formula, space group, case, theory, remark, result
SiSn, "I212121, no. 24", -, PBEsol, -, VRH shear modulus G 36.93 GPa; Hill-averaged Young's modulus 92.44 GPa; Poisson's ratio (Hill) 0.252; Vickers hardness predicted by an empirical model 5.576 GPa; longitudinal wave speed cL in a polycrystal 4.927 km/s
β-LiAl, Fd-3m, +1.5% biaxial strain in the (001) plane, SevenNet-l3i5 (machine-learned potential), without LO-TO splitting, highest phonon wavenumber at q = 0 (without LO–TO splitting) 370 cm-1
Zr2Cd2P3Cl3, "C2/m, no. 12", "+3% uniaxial strain along [001], other dimensions held", PET-OMAD-S+D3(BJ) (machine-learned potential), -, elastic strain energy 6.492 meV per atom; tension-positive uniaxial stress 3.182 GPa
LaLiSb2, "P4/nmm, no. 129", -2.25% biaxial strain in the (001) plane, PBEsol, -, a-axis lattice constant 4.244 Å; lattice constant c 11.19 Å; crystallographic density Dx 6.417 g/cm³; avg. NN distance rNN 2.945 Å; minimum first-shell distance around La 3.226 Å; largest La–ligand distance in the first coordination shell 3.654 Å
Sn2HfSr3O9, "P4/mmm, no. 123", -, SevenNet-0 (machine-learned potential), without LO-TO splitting, highest phonon wavenumber at q = 0 (without LO–TO splitting) 746 cm-1
Zr3SrBa2O9, "Cmmm, no. 65", -, MACE-MPA-0 (machine-learned potential), -, volume per atom 15.2 A^3/atom
Al3In2P5, "Imm2, no. 44", -2% biaxial strain in the (100) plane, PBEsol, doubtful, mean high-frequency relative permittivity 9.219
β-AlGaO3, -, -, PBEsol, -, minimum first-shell distance around Ga 1.938 Å; largest Ga–ligand distance in the first coordination shell 2.070 Å
AgAsBr4, "R-3m, no. 166", -, LDA, doubtful, density of states within about 0.2 eV of the Fermi energy 0.565 states/eV per atom
BaSr2Zn3O6, C2, -, LDA, -, crystallographic density Dx 5.614 g/cm³; avg. NN distance rNN 2.034 Å; a-axis lattice constant 9.855 Å; b lattice parameter 5.617 Å; lattice constant c 6.464 Å; β angle of the conventional unit cell 91.16 °
In2SeS, "R3m, no. 160", -, GW (G₀W₀@PBEsol), -, calculated minimum direct band gap 1.118 eV
In2AlScN4, "P2/m, no. 10", +2% biaxial strain in the (001) plane, PBEsol, -, volume per atom 11.5 A^3/atom
AlIn2AsSb2, "C2/m, no. 12", -, PBE, -, volume per atom 27.1 A^3/atom
CoC2N2S2, -, "sheet, +1.5% uniaxial strain in its plane, at right angles to a shortest lattice vector", HSE03, -, net spin moment 0.14 μ_B/atom
CsPbClI2, Pmmm, -, PBEsol, -, hole eff. mass (directional harmonic avg.) 0.439 m₀; VRH shear modulus G 6.02 GPa; Hill-averaged Young's modulus 16.24 GPa; Poisson's ratio (Hill) 0.350; longitudinal wave speed cL in a polycrystal 2.293 km/s
Sn2KCsBr6, "P4/mmm, no. 123", -, HSE06@PBE, -, calculated minimum direct band gap 0.878 eV